Compound; System; Method; Remark; Result
amorphous InGaZnO4 of low density (4.75 g/cm³); "O atom (bonded to 2 In and 1 Zn; 3.05 Å from the defect) at interstitial H (charge +1; as a hydroxyl; nearest metals Zn at 2.3 Å, Zn at 2.4 Å, In at 2.6 Å, Zn at 2.7 Å and Ga at 2.9 Å)"; LAK on r²SCAN geometries; "such values missed their lab check; a learned potential made the glass"; NQCC C_Q for ¹⁷O 4.69 MHz
amorphous In-Ga-Zn oxide (In:Ga:Zn = 1:1:4); O atom (bonded to 1 In and 2 Zn at 1.97 to 2.05 Å), defect-free, quenched sample 1; HSE06 on r²SCAN geometries; "such values missed their lab check; a learned potential made the glass"; NQCC C_Q for ¹⁷O 6.34 MHz
amorphous In-Ga oxide (In:Ga = 1:1); "O atom (neighbours In at 2.08 Å (which has 5 O), In at 2.09 Å (5 O), In at 2.14 Å (6 O); 2.43 Å from the defect) at an O vacancy holding one H (charge +1; as H on metal; the missing O was bonded to 3 In and 1 Ga; nearest metals Ga at 1.9 Å, In at 2.2 Å, In at 2.5 Å, In at 2.8 Å and In at 3.2 Å)"; r2SCAN; "such values missed their lab check; a learned potential made the glass"; "NQCC C_Q for ¹⁷O 4.92 MHz; asymmetry parameter of the nuclear quadrupole interaction 0.55"
amorphous 5:1:3 indium-gallium-zinc oxide; O atom (bonded to 1 In, 1 Ga and 2 Zn at 1.93 to 2.21 Å), quenched, defect-free, sample ID 3; LAK on r²SCAN geometries; "such values missed their lab check; a learned potential made the glass"; NQCC C_Q for ¹⁷O 1.84 MHz
amorphous 1:3:2 indium-gallium-zinc oxide; "O atom (bonded to 1 In, 1 Ga and 1 Zn; 2.57 Å from the defect) at interstitial H (charge -1; as H on metal; nearest metals Zn at 1.7 Å, Zn at 1.7 Å, Ga at 2.8 Å, Ga at 3.0 Å and Ga at 3.4 Å)"; r2SCAN; "such values missed their lab check; a learned potential made the glass; usually not the lowest form at this charge"; "NQCC C_Q for ¹⁷O 4.76 MHz; asymmetry parameter of the nuclear quadrupole interaction 0.74"
amorphous In-Ga-Zn oxide (In:Ga:Zn = 2:1:1); O atom (bonded to 4 In at 2.13 to 2.22 Å), defect-free, quenched sample 4; r²SCAN with semicore states; "such values missed their lab check; a learned potential made the glass"; NQCC C_Q for ¹⁷O 1.41 MHz
a-GaZnO (Ga:Zn = 5:1); O atom (bonded to 2 Ga and 1 Zn at 1.86 to 1.92 Å), quenched, defect-free, sample ID 2; LAK on r²SCAN geometries; "such values missed their lab check; a learned potential made the glass"; NQCC C_Q for ¹⁷O 4.46 MHz
amorphous 3:1:2 indium-gallium-zinc oxide; "O atom (bonded to 4 In; 2.63 Å from the defect) at an O vacancy (charge 0; the missing O was bonded to 2 In and 1 Ga; nearest metals In at 1.5 Å, In at 1.6 Å, Ga at 2.9 Å, Ga at 3.1 Å and In at 3.4 Å)"; r2SCAN; "such values missed their lab check; a learned potential made the glass; it may ionize in a larger cell; includes a lasting rearrangement of the glass"; "NQCC C_Q for ¹⁷O -2.18 MHz; asymmetry parameter of the nuclear quadrupole interaction 0.81"
amorphous In-Ga-Zn oxide (In:Ga:Zn = 4:1:1); "O atom (bonded to 3 In; 2.73 Å from the defect) at interstitial H (charge -1; as H on metal; nearest metals Zn at 1.7 Å, In at 2.1 Å, Ga at 2.2 Å, In at 3.2 Å and In at 3.7 Å)"; r2SCAN; "such values missed their lab check; a learned potential made the glass; usually not the lowest form at this charge; includes a lasting rearrangement of the glass"; "NQCC C_Q for ¹⁷O 5.98 MHz; asymmetry parameter of the nuclear quadrupole interaction 0.58"
amorphous 1:2:1 indium-gallium-zinc oxide; "O atom (bonded to 2 In and 1 Ga; 2.77 Å from the defect) at an O vacancy holding one H (charge +1; as H on metal; the missing O was bonded to 1 In and 2 Ga; nearest metals Ga at 1.8 Å, In at 1.9 Å, Ga at 2.2 Å, Ga at 3.6 Å and Ga at 3.7 Å)"; HSE06 on r²SCAN geometries; "such values missed their lab check; a learned potential made the glass; includes a lasting rearrangement of the glass"; NQCC C_Q for ¹⁷O 5.51 MHz
a-GaZnO (Ga:Zn = 1:5); "O atom (bonded to 1 Ga and 3 Zn; to 1 Ga and 2 Zn without the defect; 3.06 Å from the defect) at interstitial H (charge -1; as a hydroxyl; nearest metals Zn at 2.5 Å, Zn at 2.6 Å, Zn at 2.7 Å, Zn at 3.0 Å and Zn at 3.0 Å)"; LAK on r²SCAN geometries; "such values missed their lab check; a learned potential made the glass; it may ionize in a larger cell; metals trap two of the electrons, and in HSE06 such forms are almost never as stable as charge +1"; NQCC C_Q for ¹⁷O -2.51 MHz